First-principles data

1. Ni4AlGe (space group Pmc21), Tl substituting for Al, 1 in 4: PET-OMat-S (machine-learned potential) substitution energy E_sub 2.8 eV
2. monoclinic Y₃CoTe (space group P2₁/m): HSE12s electronic density of states near the Fermi level (within about 0.4 eV) 0.574 states/eV per atom
3. triclinic Mo₄S₂Se₃Te₃ (space group P1), chlorine replacing tellurium (site 3 of 3), 1-in-6 replacement: rVV10 (remark: doubtful: it relaxed to a cell whose proportions differ from the given one's by over 8%) substitution energy E_sub -0.1 eV
4. In4HgSe3 (space group Pmn21), (110) surface, 12.0 Å film: hybrid DFT (HSE06) calculated band gap E_g 0.7 eV
5. monoclinic La₂RhFeSi₄ (space group Pm): DFT (PBEsol) electronic density of states near the Fermi level (within about 0.4 eV) 0.488 states/eV per atom
6. cubic ScFeGa₃ (space group Pm3̄m): PBEsol+DMFT largest paramagnetic-state d-shell local moment at long times 0.565 μB, max. instantaneous d moment 1.839 μB
7. (110) tetragonal Co₄NiIn₅ surface (space group P4/mmm), film thickness 8.7 Å: HSE12 calculated band gap E_g 0.0 eV
8. (010) monoclinic RuCuO₄ surface (space group P2₁/c), film thickness 8.7 Å: DFT (PBEsol) WF 6.3 eV
9. (112̄0) rhombohedral ScZrN₂ surface (space group R3̄m), film thickness 9.6 Å: HSE12s (remark: doubtful: it includes the strain energy of another functional's geometry) surface energy per unit area 3.1 J/m^2
10. monoclinic Ga₃SiSn₄Bi₄ (space group Cm): DFT (PBEsol) electronic density of states near the Fermi level (within about 0.4 eV) 0.506 states/eV per atom, max. Γ phonon freq. (computed cell) 162.1 cm⁻¹, formation energy referenced to the I4mm phases of GaSnBi and SiSnBi 3.431 meV/atom
11. HfW3N2 (space group P4mm): rMGGAC electronic density of states near the Fermi level (within about 0.4 eV) 0.290 states/eV per atom
12. Ta7Nb5 (space group Cmmm), Ti substituting for Nb (site 3 of 3), 1 in 10: DFT (r2SCAN) electronic density of states near the Fermi level (within about 0.4 eV) 1.344 states/eV per atom
13. orthorhombic CaAu₅Ge₂ (space group Immm): r²SCAN-L electronic density of states near the Fermi level (within about 0.4 eV) 0.326 states/eV per atom
14. trigonal GeBi₄Te₇ (space group P3̄m1), niobium replacing bismuth (site 2 of 2), 1-in-12 replacement: DFT (r2SCAN) (remark: doubtful: it includes the strain energy of another functional's geometry) substitution energy E_sub 0.2 eV
15. (112̄0) rhombohedral BaNiF₆ surface (space group R3̄m), film thickness 7.3 Å: r²SCAN+rVV10 surface energy per unit area 0.4 J/m^2
16. Sc3PdAg2 (space group P4/mmm): DFT (r2SCAN) electronic density of states near the Fermi level (within about 0.4 eV) 0.782 states/eV per atom